Calculated properties

W5NbMo2 (space group Cmmm), in the Ta2NbW5 lattice | HSE06 | calculated band gap 0.0 eV
GaZnAgS3 (space group Cm), (001)-plane biaxial strain: -2% | HSE06 | calculated band gap 2.0 eV
GaIn4P4Sb (space group R3m) | SOGGA11 | calculated band gap 0.0 eV
Sn2Zn2GeO8 (space group C2/m) | r2SCAN | calculated band gap 2.2 eV
PbCd6S3Te4 (space group R3m) | PBEsol | calculated band gap 0.0 eV
GaNiAuPt (space group P4/nmm) | PBEsol+SOC | calculated band gap 0.0 eV
GaAlNa4F10 (space group C2/m), shear strain of +3.6% between the [100] and [010] directions | HSE06 | calculated band gap 8.2 eV
Cu2ScLuO2Se2 (space group P4mm) | LC-ωPBE | calculated band gap 6.9 eV